Computed values

We ran ωB97X-D3(BJ) on gaseous Ru(PH3) (name: (phosphine)ruthenium) (remark: a species has a lower, rearranged form) and found that its E<sub>ZPE</sub> is 0.747 eV, its harmonic wavenumber of the lowest-frequency vibration is 421 cm^-1 and its highest harmonic frequency ω<sub>max</sub> is 2449 cm^-1. We ran ωB97X-D3(BJ) on gaseous pyridazine⁻ (doublet, anion of: pyridazine) (remark: more diffuse functions might bind the anion more; the ion is at best metastable) and found that its E<sub>ZPE</sub> is 1.955 eV.